Calculations on Cu1 Gd1 Sb2 (space group P4/nmm, No. 129) with r2SCAN meta-GGA yield a calculated band gap of 0.0 eV.

Calculations on V2O3 (space group P-1) with r²SCAN+U yield a net magnetic moment μ of 0.0 Bohr magnetons per atom.

With r2SCAN meta-GGA, we obtain for B2 VFe a site-projected magnetic moment of V of -1.30 μ_B and a site-projected magnetic moment of Fe of 2.46 μ_B. In the lab, it shows an ordered moment of 0.9 μB (for Fe, ordered alloy, sublattice average, slight atomic disorder, neutron diffraction).

With r2SCAN meta-GGA, we obtain for Ba1 Ga4 Ge3 (space group P4/mmm, No. 123) a real part of the relative permittivity at 633 nm of -7.5 and an imaginary permittivity ε″ at 633 nm of 19.

Calculations on Sr2Zn3In (space group Cm) with r2SCAN meta-GGA yield a L* value of 83, an a* (CIELAB colour) of -2, a yellowness (b*) of 10 and a C* (CIELAB color) of 10.

Calculations on Li2 Pa1 Pu1 Se4 (space group P2/m, No. 10) with r2SCAN meta-GGA yield a nearest-neighbour bond length d(Li–Se) of 2.83 Å, a nearest-neighbour bond length d(Pa–Se) of 2.89 Å and a nearest-neighbour bond length d(Pu–Se) of 2.94 Å.

With r²SCAN+rVV10 shifted to the HSE06 gap, we obtain for Ag2Ge3Br8 (space group C2/m) a refractive index (589 nm, 54° from c) of 2.56, an index of refraction at 34° to the a-axis for a wavelength of 589 nm of 2.61 and a refractive index for 589 nm light polarised parallel to the b-axis of 2.62.

Calculations on La2 Pt1 Sn4 (space group Amm2, No. 38) with r2SCAN meta-GGA yield an unscreened free-electron (Drude) plasma energy of 3.62 eV, a minimum principal-axis bare plasma energy ħω_p,min of 2.80 eV, a position of the lowest plasmon resonance of 12.79 eV, a solar absorptance of an opaque sample of 47 %, a visible light transmittance of a 10 nm film of 24 % and an energy width ΔE of the hyperbolic window of 0.00 eV.

Calculations on LaIr2GaSi (space group I4mm) with r2SCAN meta-GGA yield a mean Bader atomic volume of lanthanum of 20.4 Å^3, a mean Bader atomic volume of iridium of 21.9 Å^3, a mean Bader atomic volume of gallium of 14.7 Å^3 and a mean Bader atomic volume of silicon of 12.4 Å^3.

With r2SCAN meta-GGA, we obtain for Mg2 Ni1 Pt1 (space group I4/mmm, No. 139) an interband ε_2 at 0.5 eV of 34, an interband ε_2 at 0.75 eV of 38, an interband ε_2 at 1 eV of 34, an interband ε_2 at 1.25 eV of 26, an interband ε_2 at 1.5 eV of 20 and an interband ε_2 at 2 eV of 15.

With r2SCAN meta-GGA, we obtain for LiBaAlAs2 (space group C2/m) an electric field gradient V_zz at Li of 0.04 ×10²¹ V/m², a η of the EFG at Li of 0.00, an absolute value of eQV_zz/h at the lithium nucleus of 0.038 MHz, a highest nuclear quadrupole resonance frequency of lithium of 0.019 MHz, an electric field gradient V_zz at Ba of -6.22 ×10²¹ V/m² and a η of the EFG at Ba of 0.93.

With r²SCAN+U, we obtain for F4 Mn1 Tl2 (space group I4/mmm, No. 139) a maximum spin moment within an atomic sphere of 4.23 μ_B.

Calculations on O3 Ta1 Tl1 (space group P-31c, No. 163) with r²SCAN+rVV10 shifted to the HSE06 gap yield a photon energy hν at the 1 per micron onset of direct absorption of 4.08 eV, a calculated absorption threshold measured from the band-gap energy of 1.20 eV, a photon energy hν at the 10 per micron onset of direct absorption of 4.34 eV, a direct absorption coefficient at 589 nm of 0.00 per μm and an ideal PCE at 0.5 μm absorber thickness (direct transitions only) of 0.0 %.

With HSE06 hybrid DFT, we obtain for Cl2 Cr1 O2 V1 (space group Pmm2, No. 25) a calculated minimum direct band gap of 3.18 eV.

With r2SCAN meta-GGA, we obtain for CoIr5Al6 (space group Cmmm) a density of electronic states at ε_F of 0.17 per eV per atom.

Calculations on the 193Ir Mössbauer spectrum of Ti4MnIr3 (space group I4/mmm) with r2SCAN meta-GGA yield a mean IS (vs. metallic Ir) of 1.58 mm/s.

With r2SCAN meta-GGA, we obtain for Ag1 Mg4 Sr1 (space group Pmma, No. 51) an interband ε_2 at 0.5 eV of 87, an interband ε_2 at 0.75 eV of 47, an interband ε_2 at 1 eV of 27, an interband ε_2 at 1.25 eV of 21, an interband ε_2 at 1.5 eV of 21 and an interband ε_2 at 2 eV of 17.

With r²SCAN+U, we obtain for Cr1 Ir1 O4 (space group Cmmm, No. 65) a mean Bader atomic volume of chromium of 7.5 Å^3, a mean Bader atomic volume of iridium of 11.4 Å^3 and a mean Bader atomic volume of oxygen of 10.6 Å^3.

With r²SCAN+rVV10 shifted to the HSE06 gap, we obtain for Cs6AuCl5 (space group C2/m) a photon energy hν at the 1 per micron onset of direct absorption of 4.47 eV, a calculated absorption threshold measured from the band-gap energy of 0.02 eV, a photon energy hν at the 10 per micron onset of direct absorption of 4.57 eV, a direct absorption coefficient at 589 nm of 0.00 per μm and an ideal PCE at 0.5 μm absorber thickness (direct transitions only) of 0.0 %.

Calculations on Ca1 Rh2 Zn2 (space group P4/mbm, No. 127) with r2SCAN meta-GGA yield an unscreened free-electron (Drude) plasma energy of 3.89 eV, a minimum principal-axis bare plasma energy ħω_p,min of 3.56 eV, a position of the lowest plasmon resonance of 11.69 eV, a −Re(ε)/Im(ε) at a wavelength of 633 nm of 0.16, a solar absorptance of an opaque sample of 44 % and a visible light transmittance of a 10 nm film of 34 %.

Calculations on O6 Sb1 Sr2 Zn1 (space group I4/m, No. 87) with r2SCAN meta-GGA yield a net magnetic moment μ of 0.1 Bohr magnetons per atom.

Calculations on Br2 Pb2 Se1 (space group R-3m, No. 166) with r²SCAN+rVV10 shifted to the HSE06 gap yield a calculated absorption threshold measured from the band-gap energy of 0.57 eV, a photon energy hν at the 10 per micron onset of direct absorption of 3.09 eV, a direct absorption coefficient at 589 nm of 0.25 per μm and an ideal PCE at 0.5 μm absorber thickness (direct transitions only) of 12.3 %.

Calculations on C1 Ga1 Mn1 Mo1 (space group P-6m2, No. 187) with r2SCAN meta-GGA yield a modulus of rigidity of 98.9 GPa, a Young's modulus (Y) of 243 GPa, a lateral contraction ratio ν of 0.23, a ρ of 7.82 g/cm3, a K of 148 GPa and a universal anisotropy factor A_U of 0.23.

With r²SCAN+U, we obtain for A-site-ordered perovskite CeCu3Fe4O12 a nearest-neighbour bond length d(Cu–O) of 1.89 Å, a nearest-neighbour bond length d(Fe–O) of 1.99 Å and a nearest-neighbour bond length d(Ce–O) of 2.57 Å.

With r²SCAN+U+rVV10, we obtain for Br1 H1 Mn1 O1 (space group P6_3mc, No. 186) a mean Bader atomic volume of manganese of 11.5 Å^3, a mean Bader atomic volume of oxygen of 15.6 Å^3, a mean Bader atomic volume of hydrogen of 2.1 Å^3 and a mean Bader atomic volume of bromine of 29.4 Å^3.

With r2SCAN meta-GGA, we obtain for Lu1 Ni1 Si2 (space group Cmcm, No. 63) a mean imaginary dielectric constant ε₂ due to interband transitions at wavelengths of 800 to 2500 nm of 23.

Calculations on Li1 O4 Tl2 V1 (space group Cmc2_1, No. 36) with r²SCAN shifted to the HSE06 gap yield a photon energy hν at the 1 per micron onset of direct absorption of 4.41 eV, a calculated absorption threshold measured from the band-gap energy of 0.18 eV, a photon energy hν at the 10 per micron onset of direct absorption of 4.45 eV, a direct absorption coefficient at 589 nm of 0.00 per μm and an ideal PCE at 0.5 μm absorber thickness (direct transitions only) of 0.0 %.

With r2SCAN meta-GGA, we obtain for 2D layered perovskite Cs3Sb2I9 a r2SCAN E_g w/o SOC of 1.55 eV. In the lab, it shows a band gap of 2.05 eV (layered perovskite).

With r2SCAN meta-GGA, we obtain for Ga6 Mg1 (space group P4/nbm, No. 125) a product of resistivity and electron mean free path along the least favourable axis of 17.4 ×10⁻¹⁶ Ω m².

Calculations on K3 Nd1 S6 Tb2 (space group C2/m, No. 12) with HSE06 hybrid DFT (remark: 4f levels left out) yield a calculated band gap of 3.2 eV.

Calculations on MoCr7 (space group R-3m) with r2SCAN meta-GGA yield a V/N of 13 A^3/atom.

With r2SCAN meta-GGA, we obtain for Cd1 Ga1 Rh2 (space group P4/mmm, No. 123) a mean Bader atomic volume of rhodium of 16.8 Å^3, a mean Bader atomic volume of cadmium of 15.1 Å^3 and a mean Bader atomic volume of gallium of 10.8 Å^3.